{"formula": "SrAg2SnS4", "sg": "I222", "xc": "HSE06", "calculated least direct gap [eV]": 1.85, "calculated band gap with spin-orbit coupling [eV]": 1.11, "calculated least direct gap with spin-orbit coupling [eV]": 1.84}